Computed values

BHI adsorbed on Mo(321) / rev-vdW-DF2 / minimum adsorbate–surface B–Mo distance: 2.19 Å / minimum adsorbate–surface H–Mo distance: 1.91 Å / minimum adsorbate–surface I–Mo distance: 2.84 Å / length of the B–H bond in the adsorbed state: 1.29 Å / length of the B–I bond in the adsorbed state: 2.32 Å
aqueous conversion of [Ru(C2H8N2)(H2O)4]³⁺ (octahedral, doublet, ligand bound by 2 amine N) to [Ru(C2H9N2)(OH)(H2O)4]³⁺ (octahedral, doublet, ligand bound by 1 amine N, protonated at amine N), balanced by liquid water; ligand, in any protonation state: ethylenediamine / PBE0-D3(BJ)/SMD//B3LYP-D4 with no outer waters (remark: not checked against measurements) / standard Gibbs free energy change at 25 °C: 29.8 kJ/mol
cubic In2O3 (Ia-3) doped with 1.9×10²¹ cm⁻³ Al (6.25% of the In sites), neutral dopant in a periodic supercell, site coordinated by 6 O, undoped r2SCAN lattice parameters, site symmetry -3, without SOC / r2SCAN (remark: not checked against measurements; another form is close in energy, and other methods may prefer it) / free carriers per dopant in the host bands: 0.00
the gas-phase dissociative electron attachment e⁻ + SnBrI → SnI + Br⁻ / CCSD(T)//ωB97X-D3(BJ) (remark: not checked against measurements) / thermochemical threshold Eth(0 K): -0.03 eV
4H-CSi (space group P63mc, #186), F_C defect, 4H polytype, charge +1, Cs symmetry, atom: the defect's F, with 2 Si as neighbours / PBEsol at r2SCAN's lattice / ωE (stiffest axis, all other atoms clamped): 354 cm⁻¹
OH-terminated amorphous SiO2 (4.1 OH nm⁻²), reaction BuPO3H2 → O2P(OH)Bu* + H* (by O-H scission, opening one of the surface's Si-O bonds; BuPO3H2 = butylphosphonic acid), simulation cell cross-section 1.45 nm² / ωB97M-V//r2SCAN+rVV10 (remark: r2SCAN+rVV10 missed its lab check on barriers; an unconfirmed saddle; one patch of a glass that a learned potential made; the slab has a lower form) / barrier height measured from the adsorbed state: 0.36 eV / TS energy relative to separated reactants: -1.22 eV
OH-terminated amorphous HfO2 (6.7 OH nm⁻²), reaction C3H9OSi* + H2O → C3H10OSi + OH* at a full inhibitor layer of hexamethyldisilazane (bound by SiMe3(NHSiMe3) + H* → SiC3H9* + SiC3H11N; 2.5 per nm²), simulation cell cross-section 1.19 nm² / ωB97M-V//r2SCAN+rVV10 (remark: r2SCAN+rVV10 missed its lab check on layers' densities and losses; one patch of a glass that a learned potential made) / barrier height measured from the adsorbed state: 1.17 eV / TS energy relative to separated reactants: 0.15 eV / final-state energy with products adsorbed, relative to reactants at infinite separation: -0.10 eV / overall energy change of reaction from isolated reactants to isolated products: 0.55 eV / product desorption energy: 0.66 eV
hydroxylated monoclinic ZrO2(-111), with 4.5 bridging OH per nm², MoOCl4 adsorbed, 1.33 nm² cell / rev-vdW-DF2//r2SCAN+rVV10 (remark: not checked against measurements; includes a rearrangement of the surface) / molecular adsorption energy, E(surface + molecule) − E(surface) − E(molecule): -2.02 eV
Cu4Lu3Si4 (space group Immm, #71), r²SCAN geometry, a < b < c setting / PBEsol + Boltzmann transport with a constant mean free path (remark: not checked against measurements) / orbital contribution to the transverse MR ratio (3-axis avg., B·λ = 100 T·nm): 1.3 % / orbital contribution to the transverse MR ratio (3-axis avg., B·λ = 1000 T·nm): 36 % / ordinary (orbital) longitudinal magnetoresistance averaged over three axes at a field–mean-free-path product of 100 T nm: 0.44 % / ordinary (orbital) longitudinal magnetoresistance averaged over three axes at a field–mean-free-path product of 1000 T nm: 6.7 %
Zr2NiAs2 (space group P63/mmc), r2SCAN structure / r2SCAN + Boltzmann transport with a constant relaxation time (remark: this method missed its lab check on Hall coefficients for a constant mean free path) / weak-field ordinary Hall coefficient at 295 K with the magnetic field along the a axis: -37.4 ×10⁻¹⁰ m³/C / normal Hall coefficient at 295 K in a weak magnetic field parallel to c (negative for n-type conduction): -29.5 ×10⁻¹⁰ m³/C / orientation-averaged normal Hall coefficient at 295 K (low field, negative for n-type conduction): -34.7 ×10⁻¹⁰ m³/C
Ga-doped Si (Fd-3m, 3.12 at.% substitutional Ga, 1.5×10²¹ cm⁻³), periodic dopants in charge state q = 0, undoped lattice parameters from r2SCAN, w/o SOC / HSE06 on r2SCAN geometries (remark: not checked against measurements) / hole–dopant coupling strength (RMS matrix element × cell volume, Δk = 0.82 Å⁻¹, 0.32 eV from the VBM): 100 eV Å³
pristine CoSi2(111) terminated by a complete Si–Co–Si triple layer, surface Si atom (bonded to 3 Co and 2 Si, and to N of the adsorbate; level with the adsorbate-free surface's top heavy atom) beside reacted trisilylamine (split into H7NSi3 (on Co and Si), H (on Co) and H (on Co and Si)), 0.91 nm⁻² coverage / RPBE ΔSCF on r2SCAN+rVV10 geometries (remark: its lab check passed, but had no case like this; other products may be lower) / binding energy of the Si 2p3/2 photoemission line (zero at the Fermi level, calibrated using one measured line): 99.90 eV / XPS chemical shift of Si 2p3/2 from the substrate component: 0.41 eV
a 2-atom Ag cluster on bare InP(110), lowest flat-lying form / r2SCAN+rVV10 / minimum intra-cluster Ag-Ag bond length: 2.66 Å / min. distance to a surface phosphorus atom: 2.45 Å / cluster charge by Bader (QTAIM) partitioning: 0.11 e / sum of the Hirshfeld spin moments of the cluster atoms: 0.0 Bohr magnetons / E_adh (vs. isolated cluster at its as-adsorbed geometry, positive if bound): 3.21 eV
polar orthorhombic (Pca21) ZrO2 with Ti on 6.25% of the cation sites, (001) thin film, -1% epitaxial strain, one Zr30Ti2O64 SQS supercell, lowest unconstrained path found for ferroelectric switching of 32 f.u. / HSE06 on r2SCAN+rVV10 geometries / computed band-gap energy (at the transition state): 4.8 eV
SiO2 on Si0.5Ge0.5(001) pseudomorphic to Si, O atom (bonded to 2 Si at 1.62 to 1.65 Å with an angle of 134°; 3.0 Å from the defect's centre; 1.4 Å into the amorphous SiO2 from the interface) at a Si dangling bond (backed by two Si and one Ge, a centre of the Pb family) with B in place of the Si (charge 0; 1.2 Å into the Si0.5Ge0.5 from the interface) in a stack / HSE06 ΔSCF (remark: atoms' shifts narrowly missed their lab check; one small model of the interface; the alloy is an ordered stand-in) / O 1s binding energy shift with respect to the same atom without the defect: 0.02 eV
wurtzite Al0.75Sc0.25N with Ca on 6.25% of the cation sites and compensating vacancies on 2.08% of the N sites, stress-free, one quasi-random Al33Sc12Ca3N47 cell / r2SCAN+rVV10 / mean Born effective charge of N, ⊥ c: -2.73 e / mean Born effective charge of nitrogen parallel to the c axis: -2.90 e